r2SCAN run on Ba2MnWO6 (C2/m), on the lattice of Sr2MnWO6 finished: calculated band gap = 0.36 eV
B3PW91 run on monoclinic Ag2 Se2 Si1 Te2 Zn1 (C2) finished: calculated band gap = 1.50 eV
GW (G₀W₀@HSE06) run on monoclinic Ca1 Co1 O8 S2 (C2/m) finished: calculated band gap = 7.73 eV
HSE06 run on Cd4MgHgSe4Te2 (Pmm2), at 4.5 GPa finished: calculated band gap = 1.32 eV